LDA gives a nanosheet of monoclinic HfPtSe₂Te₂ (space group Cm, No. 8) (2-layer) (remark: doubtful) an E_vac − EF of 5.08 eV.
r2SCAN+SOC predicts that an Y-on-Sc substitution (11-fold site) in trigonal Sc₆RuTe₂ (space group P31m, No. 157) (1 out of 18) has a density of states within about 0.4 eV of the Fermi energy of 0.828 states/eV per atom.
revTPSS predicts that V4MoCr3 (space group Pmmm) has a density of states within about 0.4 eV of the Fermi energy of 0.987 states/eV per atom.
r2SCAN predicts that a W-on-Sc substitution (9-fold site) in monoclinic Sc₆Ru₅Sn (space group C2/m, No. 12) (1 out of 12) has a lattice constant a of 8.023 Å, a cell parameter along the b axis of 13.61 Å, a c-axis length of 4.534 Å, an avg. dopant–NN distance (9 neighbors) of 2.742 Å and a relative change in volume per atom of -0.773 %.
PET-OMat-S (machine-learned potential) gives a Mo-on-W substitution (next to 6 Si, 2 Ti and 4 W) in orthorhombic W₂Ti₃V₃Si₈ (space group Pmm2, No. 25) (1 out of 4) a ΔE_sub of -0.37 eV.
rev-vdW-DF2 gives a K-on-Ba substitution in tetragonal BaCaNi₂Si₂ (space group P4mm, No. 99) (1 out of 4) a density of states within about 0.4 eV of the Fermi energy of 0.701 states/eV per atom.
vdW-DF-C09 predicts that tetragonal Zr₄CoAg (space group P4/mmm, No. 123) has a magnetic moment of 0.00 μB/atom.
HSE06 predicts that Ca4MgCdP2As2 (space group Cm) (remark: doubtful: it includes the strain energy of another functional's geometry) has a ΔE_mix vs. Cmc21 Ca₂MgPAs and Cmc21 Ca₂CdPAs of 0.337 meV atom⁻¹.
HSE06 gives SrMn2Si2 (space group Fmmm) an average volume per atom of 20.4 Å³/atom.
PBEsol predicts that the (100) facet of monoclinic Pd₄Au₃Sn₂ (space group C2/m, No. 12) (8.4 Å thick) has a surface formation energy of 1.32 J/m².
HSE06 gives tetragonal HfZr₃CN₃ (space group P4mm, No. 99) a density of states within about 0.2 eV of the Fermi energy of 0.253 states/eV per atom.
rVV10 gives a Te-on-S substitution in orthorhombic NbMoSSe₃ (space group Pmm2, No. 25) (1 out of 4) a density of states within about 0.4 eV of the Fermi energy of 0.575 states/eV per atom.
MACE-MPA-0 (machine-learned potential) gives AgAl7 (space group R-3m) an E_form of -0.01 eV atom⁻¹.
r2SCAN predicts that the (100) facet of tetragonal In₄SbSe₃ (space group I4/mmm, No. 139) (14.7 Å thick) has a density of states within about 0.2 eV of the Fermi energy of 0.347 states/eV per atom.
r2SCAN+D3(BJ) predicts that ZrS2 (space group C2/m) has a calculated max. energy gap near EF of 1.239 eV and a calculated E_gap (HOMO-LUMO) of 1.239 eV. Experimentally, ZrS2 (P-3m1) has a band gap of 1.68 eV (n-type).
optB88-vdW gives a neutral Mg self-interstitial in monoclinic Ca₃Mg₇Ag₄ (space group C2/m, No. 12) (42 atoms per supercell) a density of states within about 0.4 eV of the Fermi energy of 0.535 states/eV per atom.
AM05 gives rhombohedral Hf₃ZrSe₄H₈ (space group R3m, No. 160) an E_form of -0.80 eV atom⁻¹.
HSE06+D3(BJ) predicts that monoclinic Te₂AsPS (space group C2/m, No. 12) (remark: doubtful) has a directionally averaged hole effective mass (harmonic mean) of 0.360 m_0.
MS2 gives Sb substituting for Si in Al2SiO5 (space group Pnnm) (1 in 4) a total spin moment per cell of 1 μ_B.
PBEsol gives Cd substituting for Ga in Ca2InGaN2 (space group P4mm) (1 in 4) (remark: doubtful) a ΔE_sub of 1.06 eV.
PBEsol predicts that a Pt-on-Co substitution (6-fold site) in hexagonal YCo₄Al (space group P6̄m2, No. 187) (1 out of 24) has a ΔE_sub of -0.72 eV.
PBEsol+DMFT predicts that Co3Zn (space group P-6m2) has a largest persistent d-electron local moment in the paramagnet of 0.734 μ_B and a largest instantaneous d-shell magnetic moment of 1.616 μ_B.
PBEsol predicts that the (100) facet of tetragonal ZrTaAg (space group P4/nmm, No. 129) (5.1 Å thick) has an E_vac − EF of 3.72 eV.
r2SCAN gives Sr5Pt2Sn (space group Fmmm) a density of states within about 0.4 eV of the Fermi energy of 0.544 states/eV per atom.